First-principles data

With DD-r2SCAN, we obtain for K on Al's site in wurtzite AlN [P63mc] (in its lowest form at each charge) (remark: not checked against measurements) a double acceptor level (−/2−) above Ev of 2.79 eV, a d(ET − EV)/dp, -1/-2 level of 8 meV/GPa and a pressure coefficient of EC − ε(-1/-2) of 36 meV/GPa. With optB88-vdW on rev-vdW-DF2 geometries, we obtain for an ordered monolayer of the thiol C8H18S (R-SH → RS* + ½ H2, R = octyl) on clean copper (100) surface (remark: this kind of calculation missed its lab check; without the metal adatoms that real thiolates bind) a molecular areal density of lowest energy per molecule (candidates 3.94, 4.51 and 5.26) of 3.94 molecules/nm². With r2SCAN+rVV10, we obtain for the reaction P(SiH3)3(g) + Cl* → P(SiH3)2* + SiH3Cl(g) (exchange with a surface group; the two bonds swap partners) at a surface Si atom on Si(111) covered with adsorbed chlorine (simulation box cross-sectional area: 1.15 nm2) a newly formed P–Si bond distance in the final state of 2.29 Å. Calculations on a C atom (bonded to H, N and C, and to W of the surface; one of 2 alike) of intact adsorbed 1,3-dimethylimidazol-2-ylidene on bare W(110) surface (adsorbed at an areal density of 0.88/nm²) with RPBE ΔSCF on r2SCAN+rVV10 geometries (remark: its lab check passed, but had no case like this) yield a binding energy of the C 1s photoemission line (zero at the Fermi level, calibrated using one measured line) of 285.24 eV. Calculations on the reaction AsH3(g) + H* → AsH2* + H2(g) (exchange with a surface group; the two bonds swap partners) at a surface Ge atom on (110) face of germanium capped with hydrogen atoms (slab model with a 1.36 nm² lateral cell) with transition-state theory on r2SCAN+rVV10 (remark: not checked against measurements) yield a lg(r/s⁻¹) per free surface site, gas → TS, 1 Torr, 300 °C of -12.4, a lg(r/s⁻¹) per free surface site, gas → TS, 1 Torr, 400 °C of -10.1 and a lg(r/s⁻¹) per free surface site, gas → TS, 1 Torr, 500 °C of -8.3. With transition-state theory on rev-vdW-DF2//r2SCAN+rVV10, we obtain for the reaction Hf(OtBu)4 → C16H35HfO4* + H* (by C-H scission; Hf(OtBu)4 = tetrakis(tert-butoxo)hafnium) at a full inhibitor layer of ethanol (bound by EtOH → C2H5O* + ½ H2; 5.7 per nm²) on pristine Ru(0001) (lateral cell area 1.57 nm², under 10 Pa of gas) (remark: not checked against measurements; the inhibitors move aside, over an unknown barrier; with estimated vibrations) an Arrhenius activation energy at 250 °C, relative to the adsorbed state of 1.81 eV, a log k (base 10, k in s⁻¹) for the surface reaction from the adsorbed state at 250 °C of -6.1, a log10 of the back-reaction rate constant in s⁻¹ at 250 °C of 10.3 and a log10 of the reactive uptake coefficient at 250 °C of -21.0. Calculations on an N atom (bonded to 1 H at 1.02 Å and 3 Si at 1.79 to 1.90 Å; 3.5 Å from the defect's centre; 3.2 Å into the amorphous Si3N4 from the interface at the metal face (0001) of Al0.25Ga0.75N) at an N vacancy (charge -1; 3.4 Å into the amorphous Si3N4 from the interface at the metal face (0001) of Al0.25Ga0.75N) in a stack of Si3N4 on the polar faces of Al0.25Ga0.75N with PBEsol ΔSCF on HSE06 geometries (remark: atoms' shifts narrowly missed their lab check; one small model of the interface) yield a N 1s chemical shift relative to the same atom in the absence of the defect of 1.60 eV, a N 1s initial-state shift referenced to the same atom without the defect of 1.78 eV and a final-state contribution to the N 1s core-level shift relative to the same atom without the defect of -0.18 eV. Calculations on dissociative electron capture by IrF(NH2) in the gas phase giving IrF + NH2⁻ with CCSD(T)//ωB97X-D3(BJ) (remark: not checked against measurements; includes a large, rough spin-orbit shift; a ground state's spin is unsure) yield a minimum energy thermochemically required for the reaction at 0 K of 3.11 eV. With r2SCAN+rVV10, we obtain for GaCl3 adsorbed on bare bixbyite In2O3(111) (coverage 0.56 per nm², intact) a sum of the net atomic Bader charges over the adsorbate of -0.11 e and an adsorption-induced vacuum level shift of 0.60 eV. Calculations on the reaction CHCHCHCHCHCH* → CHCHCHCHCHC* + H* on Rh(111) with optB88-vdW//rev-vdW-DF2 (remark: not checked against measurements) yield an energy of reaction with all species adsorbed separately of -0.08 eV. Experiment gives NbSi2 (P6222) a work function of 4.19 eV (298 K). With r2SCAN+rVV10//rev-vdW-DF2, we obtain for the (10-11) surface of NbSi2 [P6422] (outer planes as cut: NbSi/Si/Si2/Si at depths of 0.0/0.5/1.2/1.8 Å) (remark: not checked against measurements) a WF of 4.1 eV. With B2GP-PLYP-D3(BJ)//ωB97X-D3(BJ), we obtain for the gas-phase ion-pair formation e⁻ + Li(allyl) → Li⁺ + allyl⁻ + e⁻ (remark: not checked against measurements) a minimum energy thermochemically required for the reaction at 0 K of 7.12 eV. With transition-state theory on rev-vdW-DF2//r2SCAN+rVV10 (no better than guessing on published processes), we obtain for the initial uptake of bis(ethylcyclopentadienyl)ruthenium with no inhibitor on natively oxidized Cu (modeled by Cu2O(100), 5.6 μ-OH/nm²) vs SiOCH (modeled by methylated a-SiO2, 2.8 Si-CH3/nm², 1.4 OH/nm²) (p_precursor = 10 Pa) (remark: this method missed its lab check on sticking probabilities; first steps on ideal surfaces, not a film's selectivity; one patch of a glass that a learned potential made; the limits are for a further step that takes 1 s or no time; the slab may have a lower form; this approach missed its lab check on selectivity; uptake on SiOCH may be too high; uptake on oxidised Cu may be too high) a lower limit of the base-10 logarithm of the rate of uptake on oxidised Cu relative to that on SiOCH at 150 °C of 6.9 and an upper limit of the common logarithm of the ratio of the uptake rate on oxidized copper to that on SiOCH at 150 °C of 9.8. Calculations on the cesium silver chloride CsAgCl3 [I4/mmm] (after r2SCAN structural relaxation) with r2SCAN meta-GGA (remark: without dispersion, so weakly bound layers or chains may lie too far apart) yield a (ρ₀λ)_a, constant mean free path of 53.4 ×10⁻¹⁶ Ω m², a resistivity–mean free path product for transport along c, constant-λ approximation of 136 ×10⁻¹⁶ Ω m² and a ρλ product (constant mean free path, from the direction-averaged conductivity) of 67.0 ×10⁻¹⁶ Ω m². Calculations on hexagonal wurtzite Al0.83Sc0.17N with compensating cation and N vacancies at sublattice site fractions of 4.17% and 4.17% respectively (relaxed lattice parameters and positions (zero stress), one Al38Sc8N46 SQS, no configurational averaging) with r2SCAN meta-GGA (remark: the same calculation in HSE06 missed its lab check) yield a calculated band gap Eg (counting any defect levels) of 1.2 eV. Calculations on interstitial O next to interstitial O in beta-Si3N4 [P63/m] (charge -1, spin 1/2, about C1 symmetry, nucleus: N with 3 Si at 1.68 to 1.73 Å, 2.39 Å from the atom with the most spin) with HSE06 hybrid DFT yield a smallest-magnitude principal value of the ¹⁴N hyperfine tensor of 15.1 MHz, an intermediate-magnitude principal value of the ¹⁴N hyperfine tensor of 15.2 MHz, a ¹⁴N hyperfine A-tensor eigenvalue with the largest absolute value of 26.4 MHz and a part of the ¹⁴N hyperfine constant a_iso due to core-electron spin polarization of -3.29 MHz.